Computed values

[r2SCAN+U] rhombohedral RbFeF6 [No. 148], (41-50) slab: surface energy per unit area = 0.1 J m-2
[r2SCAN+rVV10] monoclinic zirconium trisulfide [No. 11]: bulk modulus K = 43 GPa
[r2SCANh] monoclinic LiTiOF3 [No. 7]: net magnetization = 0.0 μB/atom
[r2SCAN meta-GGA] tetragonal Ti8CN4 [No. 115]: crystal density = 4.93 g/cm3, ΔE vs. competing phases = 55 meV atom⁻¹, cohesive energy per atom = 6.38 eV per atom, N(E_F) = 0.56 per eV per atom